Calculated properties

aq. reaction forming TiCl(OH)2(OOH) plus Ti(OH)3(NH2) from HCl plus Ti(OH)2(OOH)(NHTi(OH)3), 1 M undissociated species in pure water, implicit solvent only
functional: ωB97M-V/SMD//B3LYP-D4
remark: checked against only a few measurements
Gibbs free energy of reaction at 25 °C: -83.7 kJ/mol
ΔE_rxn (electronic): -83.5 kJ/mol

aqueous reaction H3PO4 + Zn(OH)(OIn(OH)2(H2O))(H2O)2 → P(O)(OH)2(OIn(OH)2(H2O)) + Zn(OH)2(H2O)2, 1 M undissociated species in pure water, implicit solvent only
functional: DLPNO-CCSD(T)/CBS//B3LYP-D4 plus ωB97M-V/SMD solvation
remark: checked against only a few measurements
Gibbs free energy of reaction at 25 °C: 11.3 kJ/mol

the aqueous reaction HF + SiHBr(SiH3)2 → HBr + SiHF(SiH3)2, undissociated molecules at 1 mol/L in pure water, no explicit solvent
functional: PBE0-D3(BJ)/SMD//B3LYP-D4
remark: checked against only a few measurements; the continuum hydrates HF too weakly
Gibbs free energy of reaction at 25 °C: -2.8 kJ/mol

aqueous reaction with reactants Si(CH3)3(OSiF3) and H2O and products Si(OH)(CH3)3 and SiF3(OH), 1 M undissociated species in pure water, implicit solvent only
functional: LC-ωPBE-D3(BJ)/SMD//B3LYP-D4
remark: checked against only a few measurements
Gibbs free energy of reaction at 25 °C: 15.2 kJ/mol